First-principles data

| crystal | case | functional | remark | pKa at 25 °C |
|---|---|---|---|---|
| reaction [Cr(C3H2O4)(H2O)4]⁺(aq) ⇌ [Cr(C3H2O4)(OH)(H2O)3](aq) + H⁺(aq) | ligand, in any protonation state: malonate | r²SCAN-D4/SMD//B3LYP-D4 with no outer waters and a literature proton hydration energy | the same calculation in ωB97M-V/SMD missed its lab check; the method's mean absolute error on like measurements is 4.0 log units | 1.5 |
| reaction [Sr(H3SiO4)(H2O)6]⁺(aq) ⇌ [Sr(H3SiO4)(OH)(H2O)5](aq) + H⁺(aq) | ligand, in any protonation state: silicate | r²SCAN-D4/SMD//B3LYP-D4 with 12 explicit outer waters | the same calculation in ωB97M-V/SMD missed its lab check; the method's mean absolute error on like measurements is 2.6 log units | 9.1 |